With HSE06, on the structure from r2SCAN+U, of the electrons alone, at long wavelengths, we obtain for LiFeGe$_{2}$O$_{6}$ in C2/c a refractive index of 1.907 and an optical birefringence of 0.044. With r2SCAN, of the electrons alone, at long wavelengths, we obtain for AgV$_{3}$O$_{8}$ in P2$_{1}$/m a refractive index of 2.475. With HSE06, on the structure from r2SCAN, of the electrons alone, at long wavelengths, we obtain for HfMoO$_{4}$ in P2/c a refractive index of 2.284 and an optical birefringence of 0.195. Calculations on Ba2CuO6Te in I4/mmm with HSE06, on the structure from r2SCAN+U, of the electrons alone, at long wavelengths yield a refractive index of 2.052 and an optical birefringence of 0.104. Calculations on CdInAsS in Pca21 with r2SCANh, of the electrons alone, at long wavelengths yield a refractive index of 2.745 and an optical birefringence of 0.152. Calculations on kanonaite (MnAlSiO$_{5}$) with HSE06, on the structure from r2SCAN+U, of the electrons alone, at long wavelengths yield a refractive index of 1.756 and an optical birefringence of 0.143. Calculations on YInTe$_{2}$ in R$\bar{3}$m with HSE06, of the electrons alone, at long wavelengths yield a refractive index of 3.079 and an optical birefringence of 0.219. With r2SCANh, of the electrons alone, at long wavelengths, we obtain for Sr3Ge2O7 in P21/c a refractive index of 1.685 and an optical birefringence of 0.007. With HSE06, on the structure from r2SCAN+U, of the electrons alone, at long wavelengths, we obtain for melilite-type Ba$_{2}$CuGe$_{2}$O$_{7}$ a refractive index of 1.762 and an optical birefringence of 0.043. With r2SCANh, of the electrons alone, at long wavelengths, we obtain for Ba$_{4}$Ta$_{2}$O$_{9}$ in P$\bar{6}$ a refractive index of 1.888 and an optical birefringence of 0.093. Calculations on MgMnF$_{5}$ in C2/c with HSE06, on the structure from r2SCAN+U, of the electrons alone, at long wavelengths yield a refractive index of 1.500 and an optical birefringence of 0.081. Calculations on tetragonal barium peroxide in I4/mmm with r2SCAN, of the electrons alone, at long wavelengths yield a refractive index of 1.832 and an optical birefringence of 0.069. In experiments on it, the refractive index is 1.85 (at 589 nm, greatest principal value). Calculations on Ni$_{2}$Mn$_{3}$O$_{8}$ in C2/m with HSE06, on the structure from r2SCAN+U, of the electrons alone, at long wavelengths yield a refractive index of 2.486 and an optical birefringence of 0.382. With r2SCAN, of the electrons alone, at long wavelengths, we obtain for orthorhombic barium orthosilicate a refractive index of 1.829 and an optical birefringence of 0.029. Measurements on it find a refractive index of 1.83 (at 589 nm, greatest principal value). With PBE0, of the electrons alone, at long wavelengths, we obtain for tricalcium aluminate in R3 a refractive index of 1.686 and an optical birefringence of 0.007. When Ca3Al2O6 (phase not stated) is measured, the refractive index is 1.71 (at 589 nm, cubic). Calculations on SrSnTeO6 in P312 with r2SCAN, of the electrons alone, at long wavelengths yield a refractive index of 1.797 and an optical birefringence of 0.163.